Calculated properties

Compound  Case  Functional  Remark  Result
gallium nitride (GaN)  pair made of the nitrogen vacancy and iron substituting for gallium, in its lowest form at each charge  r2SCAN meta-GGA  its two charges lie on unlike sites or axes; not checked against measurements  charge-state transition level (0/+1) referenced to the VBM 1.13 eV; pressure dependence of the (+1/0) level above E_V, d(E_T − E_V)/dP -16 meV/GPa; pressure dependence of the (+1/0) level depth below E_C, d(E_C − E_T)/dP 51 meV/GPa
corundum (alumina)  pair made of a hydrogen interstitial defect and zinc substituting for aluminum, net spin 0 μB at charge 0 and 1 μB at charge -1, in a metastable form at charge 0  HSE06 hybrid DFT  one charge is never the lowest (negative U)  mass-weighted structural difference ΔQ = (Σ m_i ΔR_i²)^½ between charge states 0 and -1 2.68 amu^½ Å; largest shift in atomic position between the relaxed 0 and -1 charge states 1.01 Å
clean TiN(100) surface  surface Ti atom (bonded to 5 N, and to O of the adsorbate; 0.1 Å below the adsorbate-free surface's top heavy atom) beside intact adsorbed COS, coverage 0.86 per nm²  r2SCAN ΔSCF on r2SCAN+rVV10 geometries  its lab check passed, but had no case like this  Ti 2p3/2 relative binding energy (substrate line set to zero) 0.24 eV; initial-state contribution to the Ti 2p3/2 core-level shift relative to the substrate peak 0.31 eV; ΔBE_final(Ti 2p3/2) vs. substrate peak -0.07 eV
amorphous InGaZnO4 (a-InGaZnO4)  Ga atom (bonded to 4 O; 3.28 Å from the defect) at an O vacancy with one H 3.4 Å away (charge -1; as H on metal; the missing O was bonded to 3 In and 1 Ga; the metals nearest to the vacant site are Ga at 1.5 Å, Zn at 1.9 Å, Ga at 2.2 Å, Zn at 3.2 Å and Ga at 3.3 Å)  r2SCAN meta-GGA  not checked against measurements; a learned potential made the glass; metals trap two of the electrons, and in HSE06 such forms are almost never as stable as charge +1; without the cell's charged background, about 0.2 eV higher per unit of positive charge; with the core hole its sign may differ  Ga 1s BE shift (initial state only) vs. mean Ga BE of the defect-free film 0.03 eV; initial-state chemical shift of the Ga 1s XPS binding energy from the same atom's defect-free value 0.00 eV